DFT results

crystal & case & theory & remark & bond angle Al-F-Ge [degrees] \\
\hline
Ge & F_i-Al_Ge pair, at the measured lattice, charge 0, C1 but nearly Cs symmetry, atom: the defect's F, with 1 Al and 1 Ge as neighbours & r2SCAN & the cell may be too small & 147 \\